DFT results

compound & space group & system & theory & remark & E_form [eV] \\
\hline
rhombohedral Al7InP2As6 & R3m & neutral aluminum monovacancy (site 1 of 7), 48-atom cell, μi = μi(pure element) & hybrid DFT (HSE06) & doubtful: it includes the strain energy of another functional's geometry & 5.12 \\
tetragonal SnNi4Sr2Sb3 & P-4m2 & neutral nickel antisite on the antimony site (4-fold site), 30-atom cell, μi = μi(pure element) & r²SCAN+rVV10 & - & 1.70 \\
orthorhombic Cu2Au5Mn & Pbam & neutral gold antisite on the copper site, 32-atom cell, μi = μi(pure element) & SevenNet-l3i5 (machine-learned potential) & - & -0.02 \\
orthorhombic ordered In0.875Ga0.125P & Fmm2 & neutral phosphorus antisite on the indium site (site 1 of 3), 32-atom cell, μi = μi(pure element) & SOGGA11 & - & 2.11 \\
monoclinic Pd3SrP & C2/m & neutral palladium antisite on the strontium site, 30-atom cell, μi = μi(pure element) & hybrid DFT (HSE06) & doubtful: it includes the strain energy of another functional's geometry & 3.53 \\
trigonal Bi2PtSc6 & P31m & neutral native bismuth interstitial, 27-atom cell, μi = μi(pure element) & MS-PBEl & doubtful: it includes the strain energy of another functional's geometry & 1.54 \\
Cd6HgS4Se3 & R3m & neutral S interstitial, 42-atom cell, from the pure elements & hybrid DFT (HSE06) & doubtful: it includes the strain energy of another functional's geometry & 1.46 \\
Sc3Rh4Ga & R-3m & neutral Sc vacancy (8-fold site), 32-atom cell, from the pure elements & r²SCAN+SOC & - & 3.64 \\
hexagonal Pt3Hf5 & P63/mcm & neutral platinum monovacancy, platinum-rich, 32 atoms/cell & MS-PBEl & doubtful: it includes the strain energy of another functional's geometry & 4.48 \\
tetragonal Cu3TiS4 & I-42m & neutral copper monovacancy (site 1 of 2), 32-atom cell, μi = μi(pure element) & hybrid DFT (HSE06) & doubtful: it includes the strain energy of another functional's geometry & 1.98 \\
cubic AlPdV6 & Pm-3 & neutral palladium monovacancy, 32-atom cell, μi = μi(pure element) & MS-PBEl & doubtful: it includes the strain energy of another functional's geometry & 4.02 \\
YTi2Rh2 & I4/mmm & neutral Y vacancy, 25-atom cell, from the pure elements & optB88-vdW & doubtful: it includes the strain energy of another functional's geometry & 3.67 \\
monoclinic ZnIrSrO5 & C2/c & neutral oxygen monovacancy (site 1 of 3), 32-atom cell, μi = μi(pure element) & MACE-MPA-0 (machine-learned potential) & - & 2.06 \\
monoclinic IrGe2 & C2/m & neutral iridium monovacancy, germanium-rich, 36 atoms/cell & BEEF-vdW & doubtful: it includes the strain energy of another functional's geometry & 0.93 \\
tetragonal Au4KFrP2 & I-4m2 & neutral francium monovacancy, 32-atom cell, μi = μi(pure element) & DFT (r2SCAN) & - & 2.62 \\
triclinic ordered GaSe0.375S0.625 & P1 & neutral gallium monovacancy (site 1 of 8), 32-atom cell, μi = μi(pure element) & PET-OMat-S+D3(BJ) (machine-learned potential) & - & 3.09 \\